Calculated properties

compound; system; method; remark; result
Sn on In's site with added H near the interface of amorphous Al2O3 on amorphous In3GaZn2O8; 0.0 Å into the amorphous Al2O3 from interface 1; HSE06; one site in one model; total spin magnetisation in charge state 0 0.00 μB
O vacancy with added NH near the interface of Si4O5N2 on Si(001); at a depth of 0.3 Å in amorphous Si4O5N2 from interface 1; HSE06; "one site in one model; the passivant doesn't stay bonded at the defect; its rebonding leaves an atom further out short of a bond"; total spin magnetisation in charge state -2 0.00 μB